DFT results

trigonal copper zinc arsenide (CuZnAs) in P-3m1, (0001) surface plane, 14.4-Å-thick slab by PET-MAD-S 1.6 (machine-learned potential) -> γ<sub>surf</sub> 0.62 J/m2
monoclinic Fe<sub>6</sub>PtNi<sub>2</sub> intermetallic in C2/m, (100) surface plane, 10.5-Å-thick slab by GGA-PBEsol -> γ<sub>surf</sub> 3.09 J/m2